Calculated properties

With r2SCAN, we obtain for rhombohedral Hf3MoC4 (R-3m) (remark: metallic, and in good metals electrons carry most of the heat) a bulk over shear modulus of 1.34, a longitudinal sound speed of 6.74 km/s, a transverse sound speed of 4.12 km/s, a mean sound speed of 4.55 km/s, a Debye temperature of 594 K and a minimum lattice thermal conductivity of 1.6 W/(m K).

With r2SCAN, we obtain for hexagonal K3DySi2O7 (P63/mcm) a bulk over shear modulus of 1.90, a longitudinal sound speed of 6.68 km/s, a transverse sound speed of 3.71 km/s, a mean sound speed of 4.14 km/s, a Debye temperature of 494 K and a minimum lattice thermal conductivity of 1.3 W/(m K).

Calculations on tetragonal HfIr4Zn2Sn (P4/mmm) with r2SCAN (remark: metallic, and in good metals electrons carry most of the heat) yield a bulk over shear modulus of 3.01, a longitudinal sound speed of 4.48 km/s, a transverse sound speed of 2.15 km/s, a mean sound speed of 2.42 km/s, a Debye temperature of 290 K and a minimum lattice thermal conductivity of 0.79 W/(m K).

Calculations on trigonal Ba3HfZr2O9 (P-3m1) with r2SCAN yield a bulk over shear modulus of 1.61, a longitudinal sound speed of 6.65 km/s, a transverse sound speed of 3.88 km/s, a mean sound speed of 4.30 km/s, a Debye temperature of 522 K and a minimum lattice thermal conductivity of 1.3 W/(m K).

Calculations on Mg3Pt2Ga4 (C2/m) with r2SCAN (remark: metallic, and in good metals electrons carry most of the heat) yield a bulk over shear modulus of 2.43, a longitudinal sound speed of 4.35 km/s, a transverse sound speed of 2.24 km/s, a mean sound speed of 2.51 km/s, a Debye temperature of 292 K and a minimum lattice thermal conductivity of 0.75 W/(m K).

Calculations on SrRhAl9 (P63/mmc) with r2SCAN (remark: metallic, and in good metals electrons carry most of the heat) yield a bulk over shear modulus of 2.41, a longitudinal sound speed of 5.90 km/s, a transverse sound speed of 3.05 km/s, a mean sound speed of 3.42 km/s, a Debye temperature of 385 K and a minimum lattice thermal conductivity of 0.96 W/(m K).

With r2SCAN, we obtain for monoclinic Y2WMoSi2C (Cm) (remark: metallic, and in good metals electrons carry most of the heat) a bulk over shear modulus of 1.86, a longitudinal sound speed of 6.02 km/s, a transverse sound speed of 3.37 km/s, a mean sound speed of 3.75 km/s, a Debye temperature of 430 K and a minimum lattice thermal conductivity of 1.1 W/(m K).

Calculations on CoC2O4·4H2O (P-1) with r2SCAN+U+rVV10 yield a bulk over shear modulus of 2.10, a longitudinal sound speed of 4.40 km/s, a transverse sound speed of 2.37 km/s, a mean sound speed of 2.65 km/s, a Debye temperature of 382 K and a minimum lattice thermal conductivity of 1.2 W/(m K).

Calculations on rhombohedral Zr3TiZn8 (R3m) with r2SCAN (remark: metallic, and in good metals electrons carry most of the heat) yield a bulk over shear modulus of 1.58, a longitudinal sound speed of 5.39 km/s, a transverse sound speed of 3.16 km/s, a mean sound speed of 3.50 km/s, a Debye temperature of 413 K and a minimum lattice thermal conductivity of 1.0 W/(m K).

Calculations on orthorhombic Y2Fe3 (Cmce) with r2SCAN (remark: metallic, and in good metals electrons carry most of the heat) yield a bulk over shear modulus of 2.29, a longitudinal sound speed of 4.43 km/s, a transverse sound speed of 2.33 km/s, a mean sound speed of 2.60 km/s, a Debye temperature of 290 K and a minimum lattice thermal conductivity of 0.71 W/(m K).

Calculations on rhombohedral Ca2AgRh3O8 (R3m) with r2SCAN yield a bulk over shear modulus of 3.89, a longitudinal sound speed of 5.72 km/s, a transverse sound speed of 2.51 km/s, a mean sound speed of 2.83 km/s, a Debye temperature of 359 K and a minimum lattice thermal conductivity of 1.1 W/(m K).

Calculations on BaZn3(CO3)4 (R32) with r2SCAN yield a bulk over shear modulus of 3.96, a longitudinal sound speed of 5.81 km/s, a transverse sound speed of 2.53 km/s, a mean sound speed of 2.85 km/s, a Debye temperature of 382 K and a minimum lattice thermal conductivity of 1.2 W/(m K).

Calculations on cubic CsMgPO4·6H2O (F-43m) with r2SCAN yield a bulk over shear modulus of 33.3, a longitudinal sound speed of 4.66 km/s, a transverse sound speed of 0.79 km/s, a mean sound speed of 0.91 km/s, a Debye temperature of 125 K and a minimum lattice thermal conductivity of 0.75 W/(m K).

With r2SCAN, we obtain for Sc3Mg3IrGe2 (P-62m) (remark: metallic, and in good metals electrons carry most of the heat) a bulk over shear modulus of 1.57, a longitudinal sound speed of 5.52 km/s, a transverse sound speed of 3.23 km/s, a mean sound speed of 3.59 km/s, a Debye temperature of 400 K and a minimum lattice thermal conductivity of 0.93 W/(m K).

With r2SCAN, we obtain for tetragonal La2InSi2 (P4/mbm) (remark: metallic, and in good metals electrons carry most of the heat) a bulk over shear modulus of 1.69, a longitudinal sound speed of 4.36 km/s, a transverse sound speed of 2.50 km/s, a mean sound speed of 2.78 km/s, a Debye temperature of 281 K and a minimum lattice thermal conductivity of 0.60 W/(m K).

With r2SCAN, we obtain for monoclinic CaCoZn (Cm) (remark: metallic, and in good metals electrons carry most of the heat) a bulk over shear modulus of 1.91, a longitudinal sound speed of 4.61 km/s, a transverse sound speed of 2.56 km/s, a mean sound speed of 2.85 km/s, a Debye temperature of 319 K and a minimum lattice thermal conductivity of 0.77 W/(m K).